DFT results

crystal  space group  system  functional  remark  semilocal electron affinity [eV]  semilocal ionisation energy [eV]
Sn2CdHgLi4S8(001) slab  P-4  -  r2SCAN+rVV10  from the mean of two faces 0.9 eV apart; about 1.5 eV more on a face of like energy; a learned potential puts a cut that couldn't be used 0.09 J/m² lower  3.17  5.51
Fe2SrOS2(011) slab  Pmmn  -  r2SCAN+rVV10  -  3.56  4.03
CsAl3Sb2Te2  P42/mmc  (001) surface  r2SCAN+rVV10  -  0.30  1.69
MoTe5O18(11-22) slab  P-3  -  r2SCAN+rVV10  about 0.8 eV more on a face of like energy  6.58  8.77
Tm(HCO2)3(11-20) slab  R3m  -  r2SCAN+rVV10  4f levels left out  2.05  6.48
U2ScLiO4Cl8(001) slab  C2  -  r2SCAN+rVV10  -  6.06  8.31
GaAlO3  R32  (0001) surface  r²SCAN  from the mean of two faces 0.3 eV apart  1.80  6.79
AsP3S6(001) slab  P21/m  -  r2SCAN+rVV10  about 0.5 eV less on a face of like energy  3.50  5.88
Ni6Mo2Sb2O17  R32  (0001) surface  r2SCAN+U+rVV10  -  5.86  8.79
Ra3Mo2O9  Cm  (010) surface  r2SCAN+U  a learned potential puts a cut that couldn't be used 0.25 J/m² lower  2.86  5.58
Ga11AgO12F12(100) slab  C2  -  r2SCAN+rVV10  a learned potential puts a cut that couldn't be used 0.12 J/m² lower  6.84  8.15
MnNiF8(001) slab  Pmmn  -  r2SCAN+rVV10  -  9.00  10.11
Ni2Cs4Te5S(31-1) slab  C2  -  r2SCAN+rVV10  about 0.5 eV more on a face of like energy  3.00  3.27
HgCd7Te8  F-43m  (110) surface  r2SCAN+rVV10  -  4.47  5.42
MoW3Sn4Ti6O32(010) slab  P1  -  r2SCAN+rVV10  a learned potential puts a cut that couldn't be used 0.32 J/m² lower  5.45  7.90
WNiO4(010) slab  P2/c  -  r2SCAN+U+rVV10  -  3.80  6.92